Simulation summary

Calculations on a surface Cu atom (bonded to 9 Cu, and to 2 C and Co of the adsorbate; 0.2 Å above the adsorbate-free surface's top heavy atom) beside intact adsorbed dicobalt hexacarbonyl tert-butylacetylene on Cu(111) (clean surface) (areal coverage of 0.67 per square nanometer) with r2SCAN ΔSCF on r2SCAN+rVV10 geometries (remark: its lab check passed, but had no case like this; partly dissociated, with a bond stretched by over 18%) yield a Cu 2p3/2 binding energy (referenced to the Fermi level, calibrated to one measured line) of 932.85 eV, a Cu 2p3/2 CLS relative to the substrate component of 0.05 eV, an initial-state part of BE(Cu 2p3/2) − BE(substrate Cu 2p3/2) of 0.22 eV and a final-state component of the Cu 2p3/2 CLS (referenced to the substrate line) of -0.17 eV.
Calculations on a surface Cu atom (bonded to O, and to N of the adsorbate; 0.3 Å below the adsorbate-free surface's top heavy atom) beside reacted SiH2(NHtBu)2 (split into C8H21N2Si (on Cu and O) and OH (with O from the slab, with no bond to the surface)) on bare Cu₂O(111) surface (areal coverage of 0.81 per square nanometer) with PBEsol ΔSCF on r2SCAN+rVV10 geometries (remark: its lab check passed, but had no case like this; another termination may be more stable; the surface is metastable, as it has a lower form; includes a rearrangement of the slab; its calibration, in a metal, may not carry over; other products may be lower; less sure for a transition metal in a compound) yield a Cu 2p3/2 core ionization energy (relative to the vacuum level of the surface with no adsorbate, calibrated using one experimental peak) of 937.63 eV.